{"compound": "CsLi₂Br₃ (cesium lithium bromide)", "space_group": "#71", "method": "r2SCAN+rVV10", "elastic stiffness constant C11 [GPa]": 30.8, "elastic stiffness constant C12 [GPa]": 22.0, "elastic stiffness constant C13 [GPa]": 17.8, "elastic stiffness constant C22 [GPa]": 34.7, "elastic stiffness constant C23 [GPa]": 6.8, "elastic stiffness constant C33 [GPa]": 35.1}